Calculated properties

r²SCAN gives Br3ClIn2Se in No. 42 a mean atomic volume of 34 A^3/atom.